First-principles data

hexagonal La2O3 was studied in GW (G₀W₀@r2SCAN), where its calculated lowest direct bandgap equals 5.843 eV. Measurements on La2O3 (C-form, Ia-3) find an optical gap of 5.6 eV (film, onset of strong absorption, UV absorption edge).